Simulation summary

GaAs (F-43m) with Cd on 3.12% of the Ga sites (6.9×10²⁰ cm⁻³), periodic array of neutral dopants, at the undoped r2SCAN lattice, no spin-orbit coupling
functional: TASK on r2SCAN geometries
remark: the same calculation in HSE06 missed its lab check
calculated change in the band gap (undoped host with as many holes in jellium): 0.009 eV
rise of the absorption edge (undoped host with as many holes in jellium): 0.429 eV
optical effective mass (undoped host with as many holes in jellium): 0.402 m_e
unscreened plasma energy (undoped host with as many holes in jellium): 1.54 eV

h-BN (space group P6₃/mmc), C in an interstitial position
functional: r2SCAN+rVV10 with HSE06 band edges
remark: a lower state may be missing
highest stable charge: 2 e
lowest stable charge: -2 e

pristine α-Al₂O₃(0001), surface Al atom (bonded to 5 O; 1.5 Å below the adsorbate-free surface's top heavy atom) beside intact adsorbed WF6, adsorbed at a surface density of 0.73 × 10¹⁴ per cm²
functional: r2SCAN+rVV10
remark: partly dissociated, with a bond stretched by over 18%; at best metastable, as a reacted form is lower; a bond of the surface opens
shortest bond length Al-O: 1.79 Å
longest bond length Al-O: 1.89 Å

LiF (100), reaction Li* + F* + HCl(g) → LiCl* + HF(g) at a top Li atom (originally bonded to 5 F), A = 1.18 nm² per surface cell
functional: rev-vdW-DF2//r2SCAN+rVV10
remark: not checked against measurements
reaction energy of the ligand's uptake: 0.36 eV

the gas-phase reaction TaEt5 → TaHEt4 + C2H4
functional: transition-state theory on PBE0-D3(BJ)//ωB97M-V
remark: not checked against measurements; the saddle lies below the separated products
log10 of the high-pressure rate constant in s⁻¹ (200 °C): 1.3
log10 of the high-pressure rate constant in s⁻¹ (300 °C): 3.3
log10 of the high-pressure rate constant in s⁻¹ (400 °C): 4.7

a-InZnO (In:Zn = 1:1), O atom (bonded to 2 In and 2 Zn at 1.91 to 2.12 Å), quenched structure 1, no defects
functional: r2SCAN with semicore states
remark: such values missed their lab check; a learned potential made the glass
quadrupole coupling C_Q of ¹⁷O: -1.53 MHz

gas-phase reaction NbF4(NMe2) → NbF4 + NMe2
functional: a collision-limit estimate on ωB97M(2)//PBE0-D3(BJ)
remark: not checked against measurements
log10 of an upper bound on the high-pressure rate constant in s⁻¹ (200 °C): -14.5
log10 of an upper bound on the high-pressure rate constant in s⁻¹ (300 °C): -8.6
log10 of an upper bound on the high-pressure rate constant in s⁻¹ (400 °C): -4.5

Co adatom on free-standing graphene with a divacancy, at the transition state for crossing the sheet
functional: r2SCAN+rVV10
distance from the sheet's mid-plane: 0.51 Å
Bader charge of Co: 0.87 e
shortest Co-C distance: 1.92 Å
deformation energy of the sheet: 2.47 eV

L21 Cu₂ZrAl, orientation-averaged, single crystal, diffuse surface scattering (p = 0)
functional: r2SCAN + SOC + a Boltzmann size-effect model
remark: not checked against measurements; its bulk resistivity comes from a calculation that missed its lab check
square-wire resistivity at 295 K (5 nm wide): 41.3 μΩ cm
square-wire resistivity at 295 K (10 nm wide): 28.6 μΩ cm
square-wire resistivity at 295 K (20 nm wide): 22.4 μΩ cm
square-wire resistivity at 295 K (50 nm wide): 19.0 μΩ cm

B3 AlP, substitutional N impurity at the P site, zero net charge
functional: HSE06 (partly with r2SCAN force constants) + T-matrix and Boltzmann transport
remark: the same calculation in r2SCAN missed its lab check
lattice thermal conductivity at 300 K (1e17 defects/cm³): 105 W/(m K)
lattice thermal conductivity at 300 K (1e18 defects/cm³): 105 W/(m K)
lattice thermal conductivity at 300 K (1e19 defects/cm³): 98.7 W/(m K)
lattice thermal conductivity at 300 K (1e20 defects/cm³): 72.6 W/(m K)
lattice thermal conductivity at 300 K (1e21 defects/cm³): 36.4 W/(m K)

chlorine-passivated Si(100)-2×1 surface with a single Cl on every dimer atom, N atom (bonded to 2 H and C, and to Si of the surface; donating an H bond to Cl) of intact adsorbed BuNH2, adsorbed at a surface density of 0.85 × 10¹⁴ per cm²
functional: HSE06 ΔSCF on r2SCAN+rVV10 geometries
core-level N 1s binding energy (from the vacuum level of the adsorbate-free surface, calibrated to one measured line): 406.30 eV

pair of neutral Ti and Tc atoms in vacuum, lowest state found, referenced to the free atoms
functional: scalar-relativistic r2SCAN
remark: not checked against measurements; r2SCAN's free Ti atom has a configuration that isn't the lowest in CCSD(T); r2SCAN's free Tc atom has a configuration that isn't the lowest in CCSD(T)
interaction energy (0.9 Å apart): 168.2 eV
interaction energy (1 Å apart): 97.08 eV
interaction energy (1.1 Å apart): 55.48 eV
interaction energy (1.2 Å apart): 30.28 eV
interaction energy (1.3 Å apart): 14.87 eV
interaction energy (1.4 Å apart): 5.673 eV

Si–O bond-breaking reaction in H₃PO₄-assisted aqueous hydrolysis of a low-k organosilicate, modeled by the Si(CH₃)₂(OH)-OSiH₃ cluster, 3 additional explicit water molecules, 1 M etchant, associative mechanism
functional: PBE0-D3(BJ)/SMD//B3LYP-D4
remark: this method missed its lab check; the change with temperature is unreliable
log10 of the Eyring rate per bond in s⁻¹ (80 °C, 1 mol/L of etchant): -3.5
log10 of the Eyring rate per bond in s⁻¹ (160 °C, 1 mol/L of etchant): -2.5

gas-phase silylation reaction AlF₃ + Si₂H₆ → Al(SiH₃)F₂ + SiH₃F
functional: PW6B95-D3(BJ)//ωB97X-D3(BJ)
remark: not checked against measurements
activation enthalpy at 298 K (from separated reactants, singlet path): 62.5 kJ/mol

In-Ga-Zn oxide (amorphous, 3:2:1 metal atomic ratio), In atom (bonded to 5 O at 2.03 to 2.27 Å), quenched structure 2, no defects
functional: r2SCAN
remark: such values missed their lab check, which had only other elements; a learned potential made the glass
quadrupole coupling C_Q of ¹¹⁵In: 125 MHz
field-gradient asymmetry η: 0.83

one Ag atom on suspended single-layer 1H-MoS₂ with a pair of neighbouring V_S in the upper face
functional: RPBE on r2SCAN+rVV10 geometries
remark: not checked against measurements
barrier to pass through the sheet from where it lands (from above): 5.48 eV
barrier to pass through the sheet from where it lands (from below): 4.40 eV

O vacancy in amorphous In–Ga–Zn–O with a cation ratio In:Ga:Zn of 1:1:4, 156-atom model no. 3
functional: HISS + transition-state theory with r2SCAN prefactors
remark: a learned potential made the glass; not checked against measurements; the highest saddle's energy is only estimated
log10 of the defect's diffusivity in cm²/s (charge +2, at 100 °C): -23.6
log10 of the defect's diffusivity in cm²/s (charge +2, at 200 °C): -18.9
log10 of the defect's diffusivity in cm²/s (charge +2, at 300 °C): -15.8
log10 of the defect's diffusivity in cm²/s (charge +2, at 400 °C): -13.7

gas-phase dissociative ionization e⁻ + triaz → (CH3)2CHNNNC(CH3)2⁺ + H + 2 e⁻, parent molecule: the neutral radical of the 1,3-diisopropyltriazenido ligand
functional: ωB97M-V//ωB97X-D3(BJ)
remark: not checked against measurements
thermochemical threshold energy at 0 K: 9.29 eV

defect-pyrochlore PbSnO3, stress-free, space group Ima2
functional: r2SCAN+rVV10
remark: not checked against measurements; the defect-pyrochlore cell's phonons weren't tested
mean bond length of Pb: 2.308 Å
effective coordination number of Pb: 3.1
mean bond length of Sn: 2.062 Å
effective coordination number of Sn: 5.9

rutile phase of TiO₂, (001)-oriented film strained by 25% of its lattice mismatch with RhO₂, P42/mnm phase
functional: r2SCAN+rVV10
remark: not checked against measurements
share of O in the valence band edge: 0.98
share of Ti in the conduction band edge: 0.97

Bi₂Ta₃S₆ (space group P6₃/mcm), r2SCAN-optimized geometry
functional: r2SCAN + SOC
mean Fermi velocity: 3.55 ×10⁵ m/s

zincblende SiGe, substitutional Sb impurity at the Si site neighboring a Ge-site vacancy, chemically ordered alloy, total spin moment of 1 μ_B in the 0 charge state and 0 μ_B in the -1 charge state
functional: HSE06
remark: the same atoms are lower as another defect; may be a broken-symmetry spin state; it has rearranged away from the named sites; a lower electronic state was found; such values missed their lab check
relaxation energy (charge 0, from the geometry of charge -1): 0.38 eV
relaxation energy (charge -1, from the geometry of charge 0): 0.12 eV

gas-phase dissociative ionization e⁻ + SiH3(SMe) → SiH2(SMe) + H⁺ + 2 e⁻
functional: CCSD(T)//ωB97X-D3(BJ)
remark: not checked against measurements
thermochemical threshold energy at 0 K: 17.40 eV

the gas-phase dissociative electron attachment e⁻ + IF4 → IF3 + F⁻
functional: B2GP-PLYP-D3(BJ)//ωB97X-D3(BJ)
remark: not checked against measurements
thermochemical threshold energy at 0 K: -1.53 eV